Computed values

1. amorphous InGaZnO4 of low density (5.53 g/cm³), Ga atom (bonded to 4 O; 3.59 Å from the defect) at an O vacancy (charge 0; the missing O was bonded to 1 In, 1 Ga and 2 Zn; nearest metals Ga at 1.6 Å, Zn at 1.8 Å, In at 2.2 Å, Zn at 2.6 Å and Ga at 3.5 Å): r2SCAN (remark: such values missed their lab check; a learned potential made the glass) ⁷¹Ga QCC (C_Q) 13.9 MHz, EFG asymmetry parameter η 0.59